Calculated properties

We ran RPBE//rev-vdW-DF2 on the reaction cyclo[CCCHCHCH]* → CHCHCCCH* on Co/Si-terminated CoSi(100) precovered with 16.2 Si per nm² (1.17 nm² cell) (remark: the surface itself rearranges; the layer rearranges into a lower form than its reference; an adsorbed state may be short-lived; the barrier may be far too high, as the path may not begin at the reactant's lowest pose; the layer is metastable) and found that its reverse activation barrier from the adsorbed product is 1.97 eV.

We ran optB88-vdW//rev-vdW-DF2 on the reaction cyclo[CCCHCHCH]* → CHCHCHCC* on Al-terminated RuAl(100) precovered with 5.6 Cl per nm² (1.07 nm² cell) (remark: the same calculation in rev-vdW-DF2 missed its lab check on clean surfaces' barriers; the surface itself rearranges; the search may have missed a lower arrangement of the layer) and found that its reverse activation barrier from the adsorbed product is 0.76 eV.